Compound; Space group; Case; Theory; Remark; Total magnetic moment per atom [μB per atom]
AlCuAuMn; F-43m, cubic; -; TASK; -; 1.02
NiCu; Pnma; (100) surface, 3.5 Å film; HSE06; -; 0.44
Ni5Ge(100) surface; Cmmm, orthorhombic; 3.5 Å thick film; HSE06; doubtful: the cells may be in different spin or electronic states, so their differences needn't come from the stated change; 0.69
Co10RhRuMo2W2; Imm2, orthorhombic; -; WC; -; 0.07
MnTiSb(11-20) surface; P63/mmc, hexagonal; 4.5 Å thick film; PBEsol; doubtful; 0.74
HgMnK2Cl6(110) surface; P-1, triclinic; 14.4 Å thick film; HSE06; not the ground state; 0.50
Sr3Co2O4Cl2; -; (101) film, about 8 Å thick, with Fe for the outermost Co; HSE06; -; 0.64
Ga2Fe3Ge4; Cmcm, orthorhombic; -; HSE06; -; 0.67
Fe3Ni4; Immm; (010) surface, 8.8 Å film; r²SCAN; -; 1.67
LaMnSbO6; P312; (11-20) surface, 7.7 Å film; PBEsol; -; 0.33
SrCo2Ga2; I4/mmm; (100) surface, 8.3 Å film; HISS; doubtful: the run may have ended in a false, metastable or unconverged electronic or spin state; 0.60
ReZnF6(11-20) surface; R-3, rhombohedral; 10.3 Å thick film; PBEsol; -; 0.38
Ni5PdFe3Mn; Pmm2, orthorhombic; -; r²SCAN; doubtful: it relaxed to a cell whose proportions differ from the given one's by over 8%; 1.69
ScFeIrRh; F-43m; (110) surface, 8.7 Å film; BEEF-vdW; -; 0.97
ZrMn2Ge2(100) surface; I4/mmm, tetragonal; 3.8 Å thick film; r²SCAN+rVV10; -; 1.59
GaCoMn(110) surface; I4mm, tetragonal; 10.4 Å thick film; HSEsol; doubtful: the run may have ended in a false, metastable or unconverged electronic or spin state; 1.67
Ba3Ru2O8; R-3m; -; r²SCAN; -; 0.15
NiPt6FeMn; Fmm2, orthorhombic; -; PBEsol; -; 0.98
Fe6YSi6(10-11) surface; P6/mmm, hexagonal; 7.4 Å thick film; PBEsol; -; 0.65
GaPtCoMn(110) surface; F-43m, cubic; 8.4 Å thick film; HSEsol; -; 1.45
PuIn; P4/mmm; (110) surface, 11.0 Å film; PBEsol; -; 2.83
Ti4TaCo5; P4/mmm; (101) surface, 11.4 Å film; r²SCAN; -; 0.54
SmKS2; R-3m, rhombohedral; -; v2-sregTM; -; 1.25
FeNi4Al; C2/m; (100) surface, 11.4 Å film; HSE06; -; 0.97